When MoSi2-type Ti2Pd (I4/mmm) is calculated with PET-OMAD-S (machine-learned potential), the Voigt–Reuss–Hill shear modulus is 48.84 GPa, the isotropic Young's modulus in the Voigt–Reuss–Hill (VRH) scheme is 131.0 GPa, the elastic constant C11 is 196.9 GPa, the elastic constant C12 is 110.2 GPa, the elastic constant C13 is 124.9 GPa and the elastic constant C33 is 141.1 GPa. When MgP2O6 (magnesium metaphosphate) (P-31m, no. 162) is calculated with PET-OMAD-S (machine-learned potential), the Voigt–Reuss–Hill shear modulus is 114.2 GPa, the isotropic Young's modulus in the Voigt–Reuss–Hill (VRH) scheme is 281.5 GPa, the elastic constant C11 is 487.3 GPa, the elastic constant C12 is 149.9 GPa, the elastic constant C13 is 54.87 GPa and the elastic constant C33 is 228.1 GPa.